At the r²SCAN+rVV10 level, initially clean Al(111) after adsorption of 10.9 Br atoms per nm² (0.83 nm² slab cell) (remark: a rebuilt layer, which a real surface needn't reach; from a provisional projection) shows a mean ICOHP of the intact back bonds to Al before the modification (surface Al bonded to 1 Br of the added atoms) of -1.93 eV and a mean ICOHP of the intact back bonds to Al after the modification (surface Al bonded to 1 Br of the added atoms) of -2.00 eV.
At the r²SCAN+rVV10 level, initially bare RuAl(110), after adsorbing 1.0 O per nm² (1.00 nm² cell) (remark: from a provisional projection; r2SCAN+rVV10's magnetism here may be an artefact) shows a mean ICOHP of the intact back bonds to Al before the modification (surface Ru bonded to 1 O of the added atoms) of -1.94 eV and a mean ICOHP of the intact back bonds to Al after the modification (surface Ru bonded to 1 O of the added atoms) of -1.68 eV.
According to r²SCAN+rVV10, initially bare AlN(10-10), after adsorbing 8.6 Cl per nm² (0.93 nm² cell) (remark: a rebuilt layer, which a real surface needn't reach; from a provisional projection) has a mean ICOHP of the intact back bonds to Al before the modification (surface N bonded to 1 Cl of the added atoms) of -6.81 eV and a mean ICOHP of the intact back bonds to Al after the modification (surface N bonded to 1 Cl of the added atoms) of -5.35 eV.
At the r²SCAN+rVV10 level, rearranged OH-terminated amorphous Al$_2$O$_3$ after adsorption of 0.9 HF/nm² (1.11 nm² slab cell) (remark: a rebuilt layer, which a real surface needn't reach; from a provisional projection; one patch of a glass that a learned potential made) shows a mean ICOHP of the intact back bonds to Al before the modification (surface O bonded to 1 H of the added atoms) of -4.74 eV and a mean ICOHP of the intact back bonds to Al after the modification (surface O bonded to 1 H of the added atoms) of -5.06 eV.
At the r²SCAN+rVV10 level, NiAl(110) slab, initially bare, with F surface coverage of 26.0 atoms per square nanometre (0.92 nm² slab cell) (remark: a rebuilt layer, which a real surface needn't reach; from a provisional projection) shows a mean ICOHP of the intact back bonds to Al before the modification (surface Ni bonded to 2 F of the added atoms) of -1.43 eV and a mean ICOHP of the intact back bonds to Al after the modification (surface Ni bonded to 2 F of the added atoms) of -1.61 eV.